Task: estimate the DFT-r2SCAN result for IrSi (P2_13).
Answer: average vacancy-set energy 1.10 eV

Task: estimate the DFT-r2SCAN result for CaCu6Ge2 (P4/mmm).
Answer: average vacancy-set energy 1.07 eV